Simulation summary

- MoRh (P-6m2): DFT-PBE (remark: doubtful: it includes the strain energy of another functional's geometry) energy of formation -0.08 eV/atom
- rhombohedral NaYF4 (R-3m, #166), point defect Sc_{Y}, 1 out of 4: HSEsol calculated widest gap near the Fermi level 8.317 eV, calculated gap between filled and empty levels 8.317 eV
- orthorhombic Al2SiO5 (Cmcm, #63): DFT-PBE (remark: doubtful: it includes the strain energy of another functional's geometry) energy of formation -2.80 eV/atom; vs lab value: Al2SiO5 (sillimanite, Pnma): formation enthalpy -2584 kJ/mol (298 K)
- hexagonal TaNbCo6 (P-6m2, #187), point defect V_{Co}^{0} (site 2 of 2), periodic cell with 24 atoms: DFT-PBE density of states within about 0.4 eV of the Fermi level 1.101 states/eV per atom
- orthorhombic Ta2O5(010) surface (Cmmm, #65), 19.7 Å thin film: DFT-r2SCAN electron affinity 4.48 eV; vs lab value: Ta2O5 (phase not stated): electron affinity 3.3 eV
- monoclinic HfCl4 (P2/c, #13): PBE0 calculated band gap 5.98 eV
- monoclinic Mn2SiGe(100) surface (P2_1, #4), 4.6 Å thin film: DFT-r2SCAN density of states within about 0.2 eV of the Fermi level 0.522 states/eV per atom, spin polarisation near the Fermi level -12.62 %, largest spin moment on one atom 3.217 μB
- tetragonal TaMo2SbN2(110) surface (P4mm, #99), 8.7 Å thin film: DFT-PBE density of states within about 0.2 eV of the Fermi level 0.458 states/eV per atom
- Ni (Fm-3m), (001) surface, 5.2 Å film: DFT-PBE density of states within about 0.2 eV of the Fermi level 1.554 states/eV per atom, spin polarisation near the Fermi level -78.42 %, largest spin moment on one atom 0.755 μB
- trigonal TiSiC2 (P3m1, #156), point defect N_{C} (site 6 of 8), 1 out of 24: DFT (LDA) (remark: doubtful) net spin moment of the cell 0.000 μB, largest spin moment on one atom 0.000 μB
- trigonal VMoN2(10-10) surface (P-3m1, #164), 9.7 Å thin film: DFT (LDA) density of states within about 0.2 eV of the Fermi level 0.499 states/eV per atom
- tetragonal WMo(110) surface (P4/mmm, #123), 6.7 Å thin film: WC (remark: doubtful: it includes the strain energy of another functional's geometry) surface energy 3.54 J/m2